{"formula": "BaLa₂O₂F₄", "sg": "I4/mmm", "xc": "r²SCAN", "calculated E_gap [eV]": 4.86}
{"formula": "YCuC", "sg": "P4₂/mmc", "xc": "MS2", "calculated E_gap [eV]": 0.00}
{"formula": "Na2InAlSn4", "sg": "C2", "xc": "HSE06", "calculated E_gap [eV]": 0.60}
{"formula": "Hf3Ti2GeB8", "sg": "P-6m2", "xc": "PBEsol", "calculated E_gap [eV]": 0.00}
{"formula": "CdZnBr₄", "sg": "I4₁cd", "xc": "HSE06", "calculated E_gap [eV]": 4.00}
{"formula": "alpha-GeTe", "sg": "R3m", "xc": "G0W0 with spin-orbit coupling", "calculated E_gap [eV]": 0.63, "observed": "optical gap 0.8 eV (crystalline, approximate absorption edge, probably Burstein-shifted above the true gap)"}
{"formula": "Li₅SiSb₄", "sg": "P4/m", "xc": "r²SCAN", "calculated E_gap [eV]": 0.00}
{"formula": "Re₆RuOs", "sg": "P-6m2", "xc": "HSE06", "calculated E_gap [eV]": 0.00}